β-silicon nitride [P6_3/m], Au_i, net spin 1 μB at charge -2 and 0 μB at charge -3 | HSE06 (remark: one charge is never the lowest (negative U)) | ΔQ (-2/-3): 1.41 amu^½ Å | largest atom displacement on changing charge state, -2/-3: 0.12 Å
monoclinic ZrO2 [P21/c], Cr on Zr's site, net spin 1 μB at charge +1 and 2 μB at charge 0 | r2SCAN | ΔQ (+1/0): 2.40 amu^½ Å | largest atom displacement on changing charge state, +1/0: 0.21 Å
Si (silicon), W_Si, net spin 2 μB at charge 0 and 1 μB at charge -1 | DD-r2SCAN | ΔQ (0/-1): 0.59 amu^½ Å | largest atom displacement on changing charge state, 0/-1: 0.04 Å
InGaZnO4 (IGZO) [P2/m], V_O-Hf_In complex, with its cations ordered, on the In site with 6 O neighbours at a mean 2.19 Å and the O site with 3 In + 1 Zn neighbours at a mean 2.12 Å, net spin 1 μB at charge +2 and 0 μB at charge +1, in a metastable form at charge +2 | r2SCAN (remark: one charge is never the lowest (negative U); the pair isn't bound at some charges) | ΔQ (+2/+1): 6.09 amu^½ Å | largest atom displacement on changing charge state, +2/+1: 0.64 Å